{"formula": "Tl₂BiSbTe₄", "sg": "R3̄m", "xc": "rev-vdW-DF2", "net magnetic moment [μB per atom]": 0.0}